HSE06 gives a Si dopant on a Zr site (SiZr) in m-ZrO$_2$ (spin state with total moment 0 μB for defect charge 0 and 1 μB for defect charge -1, metastable form of the defect at charge -1) (remark: from an extrapolated curve; such barriers missed their lab check, and real ones can be far lower) an E$_b$,n (classical, CC diagram, q = 0 before capture) of 0.12 eV and a Marcus electron-capture barrier, q = 0 of 0.13 eV. r²SCAN + harmonic transition-state theory predicts that N_2O≡Si dangling bond near the Si(001)/Si$_2$N$_2$O interface (3.4 Å into the amorphous Si2N2O from interface 2, total charge 0, reaction: Si-H + H2O → Si-OH + H2) (remark: one path at one site in one model; only H's modes are counted; no tunnelling; not checked against measurements) has a forward kinetic isotope effect, k$_H$/k$_D$, at 125 °C of 4.6, a forward kinetic isotope effect, k$_H$/k$_D$, at 400 °C of 2.7, a k$_H$/k$_D$ for the reverse reaction at 125 °C of 1.4 and a k$_H$/k$_D$ for the reverse reaction at 400 °C of 1.7. HSE06 gives Ce-doped o-ZrO$_2$ (Pca2₁) at 6.25% of the cation sites, with the dopants layered in successive adjacent cation planes perpendicular to b (relaxed lattice, Zr$_{30}$Ce$_2$O$_{64}$ simulation cell) (remark: not checked against measurements) a theoretical band gap (counting any defect levels) of 4.12 eV. PBEsol predicts that the band of the symmetric Si-Cl stretch of Cl bonded to Si (mixed with the Si-Si stretch of SiH bonded to two Cl and Si; one mode per cell) at the reacting site after the step SiH2Cl2(g) → SiHCl2* + H* (at the two atoms of one dimer (bare Si and bare Si)) on clean Si0.25Ge0.75(001)-2×1 (2.5 nm² cell) (remark: the product may have lower forms) has a harmonic normal-mode frequency of 521 1/cm.